Computed values

Task: estimate the r²SCAN result for orthorhombic osmium rhenium oxide (Os3ReO8) (space group Immm).
Answer: magnetic moment 0.08 μB per atom

Task: estimate the r2SCAN+U+rVV10 result for Rb2CuFeCl6 (space group Fm-3m).
Answer: magnetic moment 0.00 μB per atom